Within HSE06, SrAg2GaSn (space group Imm2) is found to have a DOS near EF (about ±0.2 eV) of 0.413 states/eV per atom.